Computed values

Task: estimate the r2SCAN meta-GGA result for a nickel dopant on an yttrium site in yttrium aluminum garnet (Y3Al5O12) (remark: this charge state isn't settled).
Answer: nearest-neighbor Ni-O distance (charge state +4) 1.85 Å, nickel displacement from the lattice site in the +4 charge state 0.65 Å, nearest-neighbor Ni-O distance (charge state +2) 1.90 Å, nickel displacement from the lattice site in the +2 charge state 0.71 Å, nearest-neighbor Ni-O distance (charge state +1) 1.92 Å and nickel displacement from the lattice site in the +1 charge state 0.70 Å

Task: estimate the r²SCAN with HSE06 band edges result for a cobalt dopant on a magnesium site in ordered Mg0.125Zn0.875Se (F-43m) (chemically ordered alloy, growth conditions giving the lowest formation energy, Δμ(Co) = -0.13 eV, Δμ(Mg) = -2.42 eV with respect to elemental Co and Mg) (remark: the defect may not keep this charge in a larger cell; not checked against measurements).
Answer: formation energy (charge +3, Fermi level at VBM) 0.69 eV and formation energy (charge +2, Fermi level at VBM) 0.56 eV

Task: estimate the transition-state theory with Eckart tunneling on r²SCAN-D4//ωB97X-D3(BJ) result for the gas-phase protolysis SiH(N(CH3)2)3 + HCl → SiHCl(N(CH3)2)2 + HN(CH3)2 (remark: the same calculation in ωB97M-V missed its lab check on rates; overstated, as the saddle lies below the reactants).
Answer: log10 k_HPL at 100 °C (k in cm³/molecule/s) -14.8, log10 k_HPL at 200 °C (k in cm³/molecule/s) -14.7, log10 k_HPL at 300 °C (k in cm³/molecule/s) -14.5 and log10 k_HPL at 400 °C (k in cm³/molecule/s) -14.4

Task: estimate the G0W0@ωB97X-D3(BJ)//ωB97X-D3(BJ) result for gaseous SeCl(OSiMe3) (name: chloro(trimethylsiloxo)selenium) (remark: not checked against measurements).
Answer: binding energy of the occupied level numbered 13 from the HOMO, degenerate sets counted once 21.4 eV, binding energy of the occupied level numbered 14 from the HOMO, degenerate sets counted once 22.3 eV, binding energy of the occupied level numbered 15 from the HOMO, degenerate sets counted once 23.2 eV, binding energy of the occupied level numbered 16 from the HOMO, degenerate sets counted once 25.7 eV and binding energy of the occupied level numbered 17 from the HOMO, degenerate sets counted once 30.9 eV